[r2SCAN+rVV10] cesium bromodiiodide (Pnma, orthorhombic): mean Bader basin volume V_Bader of Cs = 38.2 Å3, mean Bader basin volume V_Bader of I = 45.6 Å3, mean Bader basin volume V_Bader of Br = 40.5 Å3
[r2SCAN] Al₆Re (Cmcm, orthorhombic): mean Bader basin volume V_Bader of Re = 43.5 Å3, mean Bader basin volume V_Bader of Al = 11.5 Å3
[r2SCAN] BiSnPd₂La (P4/nmm, tetragonal): mean Bader basin volume V_Bader of La = 24.2 Å3, mean Bader basin volume V_Bader of Pd = 22.2 Å3, mean Bader basin volume V_Bader of Sn = 22.8 Å3, mean Bader basin volume V_Bader of Bi = 26.6 Å3
[r2SCAN+rVV10] K3LuCl6 (R-3): mean Bader basin volume V_Bader of K = 21.8 Å3, mean Bader basin volume V_Bader of Lu = 13.1 Å3, mean Bader basin volume V_Bader of Cl = 36.1 Å3
[r2SCAN+rVV10] Cd₂TlCs₂Br₇ (I4/mmm, tetragonal): mean Bader basin volume V_Bader of Cs = 39.5 Å3, mean Bader basin volume V_Bader of Tl = 34.3 Å3, mean Bader basin volume V_Bader of Cd = 16.4 Å3, mean Bader basin volume V_Bader of Br = 37.5 Å3
[r2SCAN] PdRh₄V₃ (Pmma, orthorhombic): mean Bader basin volume V_Bader of V = 9.8 Å3, mean Bader basin volume V_Bader of Rh = 16.2 Å3, mean Bader basin volume V_Bader of Pd = 14.7 Å3
[r2SCAN] CuTi2(PO4)3 (R-3c): mean Bader basin volume V_Bader of Cu = 13.5 Å3, mean Bader basin volume V_Bader of Ti = 6.8 Å3, mean Bader basin volume V_Bader of P = 2.8 Å3, mean Bader basin volume V_Bader of O = 15.2 Å3
[r2SCAN+U] Cu₂K₂TeO₆ (C2/m, monoclinic): mean Bader basin volume V_Bader of K = 18.4 Å3, mean Bader basin volume V_Bader of Cu = 10.4 Å3, mean Bader basin volume V_Bader of Te = 8.7 Å3, mean Bader basin volume V_Bader of O = 14.3 Å3
[r2SCAN+U] UHgCsBr₆ (P-31c, trigonal): mean Bader basin volume V_Bader of Cs = 44.1 Å3, mean Bader basin volume V_Bader of Hg = 44.5 Å3, mean Bader basin volume V_Bader of U = 18.8 Å3, mean Bader basin volume V_Bader of Br = 41.4 Å3
[r2SCAN+rVV10] Lu₂BaSe₄ (Pnma, orthorhombic): mean Bader basin volume V_Bader of Ba = 26.3 Å3, mean Bader basin volume V_Bader of Lu = 14.7 Å3, mean Bader basin volume V_Bader of Se = 34.1 Å3
[r2SCAN] FeGeSe (P2₁/c, monoclinic): mean Bader basin volume V_Bader of Fe = 11.1 Å3, mean Bader basin volume V_Bader of Ge = 15.7 Å3, mean Bader basin volume V_Bader of Se = 19.5 Å3
[r2SCAN+rVV10] UMnTl₂Te₄ (P2/m, monoclinic): mean Bader basin volume V_Bader of Tl = 31.7 Å3, mean Bader basin volume V_Bader of Mn = 14.8 Å3, mean Bader basin volume V_Bader of U = 22.9 Å3, mean Bader basin volume V_Bader of Te = 39.7 Å3
[r2SCAN] ordered LiMg₀.₅Hg₂Cd₀.₅ (R-3m, rhombohedral): mean Bader basin volume V_Bader of Li = 3.9 Å3, mean Bader basin volume V_Bader of Mg = 6.7 Å3, mean Bader basin volume V_Bader of Hg = 31.2 Å3, mean Bader basin volume V_Bader of Cd = 20.4 Å3
[r2SCAN] Ca6AgIn5 (P2/m): mean Bader basin volume V_Bader of Ca = 15.5 Å3, mean Bader basin volume V_Bader of Ag = 36.2 Å3, mean Bader basin volume V_Bader of In = 40.8 Å3
[r2SCAN] CuMo₄Nb₅ (P4/mmm, tetragonal): mean Bader basin volume V_Bader of Nb = 15.1 Å3, mean Bader basin volume V_Bader of Mo = 18.2 Å3, mean Bader basin volume V_Bader of Cu = 15.1 Å3
[r2SCAN+U] AmCrO₃ (Pnma, orthorhombic): mean Bader basin volume V_Bader of Cr = 7.3 Å3, mean Bader basin volume V_Bader of Am = 16.6 Å3, mean Bader basin volume V_Bader of O = 11.1 Å3
[r2SCAN] Sr2BN2Br (R-3m): mean Bader basin volume V_Bader of Sr = 19.2 Å3, mean Bader basin volume V_Bader of B = 4.2 Å3, mean Bader basin volume V_Bader of N = 24.7 Å3, mean Bader basin volume V_Bader of Br = 38.4 Å3
[r2SCAN] Ga₂Au₂YSr (P-3m1, trigonal): mean Bader basin volume V_Bader of Sr = 20.2 Å3, mean Bader basin volume V_Bader of Y = 14.8 Å3, mean Bader basin volume V_Bader of Au = 30.4 Å3, mean Bader basin volume V_Bader of Ga = 20.9 Å3
[r2SCAN] CaAg2F8 (I422): mean Bader basin volume V_Bader of Ag = 13.8 Å3, mean Bader basin volume V_Bader of Ca = 11.4 Å3, mean Bader basin volume V_Bader of F = 14.6 Å3
[r2SCAN] Cu₂Pt₈Pd (C2/m, monoclinic): mean Bader basin volume V_Bader of Pd = 13.5 Å3, mean Bader basin volume V_Bader of Pt = 15.9 Å3, mean Bader basin volume V_Bader of Cu = 10.1 Å3
[r2SCAN] TaGaCa₂O₆ (P2₁/c, monoclinic): mean Bader basin volume V_Bader of Ca = 11.3 Å3, mean Bader basin volume V_Bader of Ga = 6.8 Å3, mean Bader basin volume V_Bader of Ta = 8.8 Å3, mean Bader basin volume V_Bader of O = 12.7 Å3
[r2SCAN] HfZrC2 (P4/mmm): mean Bader basin volume V_Bader of Hf = 11.3 Å3, mean Bader basin volume V_Bader of Zr = 11.3 Å3, mean Bader basin volume V_Bader of C = 14.3 Å3
[r2SCAN] AlMn₄Ge (Pmc2₁, orthorhombic): mean Bader basin volume V_Bader of Mn = 13.6 Å3, mean Bader basin volume V_Bader of Al = 11.6 Å3, mean Bader basin volume V_Bader of Ge = 18.9 Å3
[r2SCAN+rVV10] ordered Cs₀.₅Rb₀.₅AuSe (Amm2, orthorhombic): mean Bader basin volume V_Bader of Cs = 36.1 Å3, mean Bader basin volume V_Bader of Rb = 28.7 Å3, mean Bader basin volume V_Bader of Au = 32.8 Å3, mean Bader basin volume V_Bader of Se = 34.4 Å3
[r2SCAN+rVV10] FrBr (Fm-3m): mean Bader basin volume V_Bader of Fr = 46.3 Å3, mean Bader basin volume V_Bader of Br = 48.5 Å3
[r2SCAN] CoAgSe₂ (R3m, rhombohedral): mean Bader basin volume V_Bader of Ag = 22.0 Å3, mean Bader basin volume V_Bader of Co = 10.2 Å3, mean Bader basin volume V_Bader of Se = 21.8 Å3
[r2SCAN] Ni₃TaS₄ (P-43m, cubic): mean Bader basin volume V_Bader of Ni = 13.4 Å3, mean Bader basin volume V_Bader of Ta = 12.7 Å3, mean Bader basin volume V_Bader of S = 25.0 Å3
[r2SCAN] Y2Ni7P4 (Pmn21): mean Bader basin volume V_Bader of Y = 13.8 Å3, mean Bader basin volume V_Bader of Ni = 11.6 Å3, mean Bader basin volume V_Bader of P = 15.5 Å3
[r2SCAN] ordered Rb₀.₅Na₀.₅AsO₃ (C2/c, monoclinic): mean Bader basin volume V_Bader of Rb = 24.2 Å3, mean Bader basin volume V_Bader of Na = 10.2 Å3, mean Bader basin volume V_Bader of As = 8.7 Å3, mean Bader basin volume V_Bader of O = 18.5 Å3
[r2SCAN] In₄TiSc₃ (P4/mmm, tetragonal): mean Bader basin volume V_Bader of Sc = 13.8 Å3, mean Bader basin volume V_Bader of Ti = 14.4 Å3, mean Bader basin volume V_Bader of In = 29.0 Å3
[r2SCAN+rVV10] CH₄LiO₃P (P2₁/c, monoclinic): mean Bader basin volume V_Bader of Li = 3.0 Å3, mean Bader basin volume V_Bader of H = 5.7 Å3, mean Bader basin volume V_Bader of C = 13.2 Å3, mean Bader basin volume V_Bader of P = 3.5 Å3, mean Bader basin volume V_Bader of O = 17.9 Å3
[r2SCAN] SrPdSn (P-62m): mean Bader basin volume V_Bader of Sr = 18.7 Å3, mean Bader basin volume V_Bader of Pd = 26.6 Å3, mean Bader basin volume V_Bader of Sn = 28.2 Å3